| formula | symmetry | theory | mean Ta–neighbor distance (12 nearest neighbors) [angstrom] |
|---|---|---|---|
| Mg5ZrTa3 | Imm2 | DFT-r2SCAN | 3.066 |